DFT results

Compound; Functional; Remark; Result
AlGaAs (87.5% Al)/AlGaAs (68.75% Al) heterojunction (substrate: GaAs(001)); HSE06 + SOC; -; "conduction band discontinuity ΔEc (positive if higher in Al0.6875Ga0.3125As) 0.102 eV; valence band discontinuity ΔEv (positive if higher in Al0.875Ga0.125As) -0.113 eV; calculated band gap Eg of Al0.875Ga0.125As 1.965 eV; calculated band gap Eg of Al0.6875Ga0.3125As 1.954 eV"
K0.5Na0.5NbO3/La0.5Bi0.5Al0.75In0.25O3 heterojunction (substrate: SrTiO3(001)); a dielectric-dependent hybrid + SOC; this method failed a lab check: barrier for electrons; conduction band discontinuity ΔEc (positive if higher in La0.5Bi0.5Al0.75In0.25O3) 1.554 eV
GaAs0.6875Sb0.3125/AlAs0.9375Sb0.0625 on In0.625Al0.375P(001); HSE06 + SOC; -; "conduction band discontinuity ΔEc (positive if higher in AlAs0.9375Sb0.0625) 0.116 eV; valence band discontinuity ΔEv (positive if higher in GaAs0.6875Sb0.3125) 0.834 eV; calculated band gap Eg of GaAs0.6875Sb0.3125 0.862 eV; calculated band gap Eg of AlAs0.9375Sb0.0625 1.813 eV"
InAs0.5P0.3125Sb0.1875/InAs0.25P0.5Sb0.25 heterojunction (substrate: GaSb(001)); HSE06 + SOC; -; "conduction band discontinuity ΔEc (positive if higher in InAs0.25P0.5Sb0.25) 0.100 eV; valence band discontinuity ΔEv (positive if higher in InAs0.5P0.3125Sb0.1875) 0.024 eV; calculated band gap Eg of InAs0.5P0.3125Sb0.1875 0.349 eV; calculated band gap Eg of InAs0.25P0.5Sb0.25 0.474 eV"
Ba0.5Pb0.5Hf0.75Sn0.25O3/Sr0.5Ca0.5ZrO3 heterojunction (substrate: Ba0.5Pb0.5Hf0.75Sn0.25O3(001)); a dielectric-dependent hybrid + SOC; this method failed a lab check: barrier for electrons; conduction band discontinuity ΔEc (positive if higher in Sr0.5Ca0.5ZrO3) 0.765 eV
In0.9375Ga0.0625As0.375Sb0.625/In0.5625Ga0.4375Sb on In0.5625Ga0.4375Sb(001); HSE06 + SOC; a layer has next to no gap; "conduction band discontinuity ΔEc (positive if higher in In0.5625Ga0.4375Sb) 0.336 eV; valence band discontinuity ΔEv (positive if higher in In0.9375Ga0.0625As0.375Sb0.625) -0.146 eV; calculated band gap Eg of In0.9375Ga0.0625As0.375Sb0.625 -0.015 eV; calculated band gap Eg of In0.5625Ga0.4375Sb 0.174 eV"
In0.5Ga0.5As0.9375P0.0625/In0.4375Al0.5625As0.5625P0.4375 heterojunction (substrate: InP(001)); HSE06 + SOC; -; "conduction band discontinuity ΔEc (positive if higher in In0.4375Al0.5625As0.5625P0.4375) 0.719 eV; valence band discontinuity ΔEv (positive if higher in In0.5Ga0.5As0.9375P0.0625) 0.377 eV; calculated band gap Eg of In0.5Ga0.5As0.9375P0.0625 0.698 eV; calculated band gap Eg of In0.4375Al0.5625As0.5625P0.4375 1.793 eV"
InAsP (68.75% P)/InP heterojunction (substrate: InAs0.25P0.75(001)); HSE06 + SOC; -; "conduction band discontinuity ΔEc (positive if higher in InP) 0.143 eV; valence band discontinuity ΔEv (positive if higher in InAs0.3125P0.6875) 0.142 eV; calculated band gap Eg of InAs0.3125P0.6875 1.010 eV; calculated band gap Eg of InP 1.295 eV"
InAlP (93.75% In)/InGaAs (56.25% In) heterojunction (substrate: InP(001)); HSE06 + SOC; -; "conduction band discontinuity ΔEc (positive if higher in In0.5625Ga0.4375As) -0.413 eV; valence band discontinuity ΔEv (positive if higher in In0.9375Al0.0625P) -0.469 eV; calculated band gap Eg of In0.9375Al0.0625P 1.483 eV; calculated band gap Eg of In0.5625Ga0.4375As 0.601 eV"
Zn0.6875Cd0.3125S0.625Te0.375/Hg0.125Zn0.8125Cd0.0625S0.9375Te0.0625 heterojunction (substrate: ZnSe(001)); HSE06 + SOC; -; "conduction band discontinuity ΔEc (positive if higher in Hg0.125Zn0.8125Cd0.0625S0.9375Te0.0625) -0.093 eV; valence band discontinuity ΔEv (positive if higher in Zn0.6875Cd0.3125S0.625Te0.375) 0.745 eV; calculated band gap Eg of Zn0.6875Cd0.3125S0.625Te0.375 1.533 eV; calculated band gap Eg of Hg0.125Zn0.8125Cd0.0625S0.9375Te0.0625 2.186 eV"
In0.3125Al0.6875As0.5625P0.4375/InAlP (56.25% In) heterojunction (substrate: GaAs(001)); HSE06 + SOC; -; "conduction band discontinuity ΔEc (positive if higher in In0.5625Al0.4375P) 0.041 eV; valence band discontinuity ΔEv (positive if higher in In0.3125Al0.6875As0.5625P0.4375) 0.212 eV; calculated band gap Eg of In0.3125Al0.6875As0.5625P0.4375 1.949 eV; calculated band gap Eg of In0.5625Al0.4375P 2.203 eV"
MgS0.625Se0.125Te0.25/ZnSeTe (18.75% Te) heterojunction (substrate: InP(001)); HSE06 + SOC; -; "conduction band discontinuity ΔEc (positive if higher in ZnSe0.8125Te0.1875) -0.596 eV; valence band discontinuity ΔEv (positive if higher in MgS0.625Se0.125Te0.25) -0.601 eV; calculated band gap Eg of MgS0.625Se0.125Te0.25 3.066 eV; calculated band gap Eg of ZnSe0.8125Te0.1875 1.869 eV"